DFT results

Within SevenNet-0+D3(BJ) (machine-learned potential), NaHfPO₅ (space group C2/c, monoclinic) (remark: without LO-TO splitting) is found to have a highest phonon wavenumber at q = 0 (without LO–TO splitting) of 1051 1/cm.
Within hybrid DFT (HSE06), YPo (space group Fm3̄m, cubic) (remark: without LO-TO splitting) is found to have a highest phonon wavenumber at q = 0 (without LO–TO splitting) of 150 1/cm.
C₅H₅Br₅ (space group P2₁/c, monoclinic) (under an applied pressure of 8 GPa) was studied in r2SCAN+D3(BJ) (remark: without LO-TO splitting), where its highest phonon wavenumber at q = 0 (without LO–TO splitting) equals 3183 1/cm.
Within SevenNet-0 (machine-learned potential), ScCoNiGe₂ (space group I4̄m2, tetragonal) (remark: without LO-TO splitting) is found to have a highest phonon wavenumber at q = 0 (without LO–TO splitting) of 281 1/cm.